DFT results

According to HSE06, a (110)-oriented surface of tetragonal La$_5$As$_4$S (I4/mmm) (9.1 Å slab) has a theoretical band gap E$_g$ of 0.00 eV. At the r²SCAN level, Zr6Se3S (Amm2) shows a ρ of 6.249 g/cm3, an average nearest-neighbor distance of 2.717 Å, an a-axis length of 5.102 Å, a b lattice parameter of 5.105 Å, a lattice parameter c of 16.66 Å and a mean Se–neighbor distance (5 nearest neighbors) of 2.758 Å. At the PBEsol level, neutral nitrogen at an interstitial site (N$_\text{i}$) in tetragonal Pt$_2$Pd$_3$Cu (P4/mmm) (supercell size: 54 atoms, reference: pure elements) shows an E$_f$ of 1.77 eV. At the HSE06 level, germanium on the arsenic site (GeAs) in trigonal BaTiAs$_2$O$_8$ (P$\bar{3}$) (1 of 6 replaced) shows a theoretical widest DOS gap near the Fermi level E$_F$ of 3.356 eV, a theoretical occupied-unoccupied gap of 1.175 eV, a net magnetic moment of the simulation cell (spin only) of 1 μB and a highest spin magnetic moment among all atomic sites of 0.667 μB.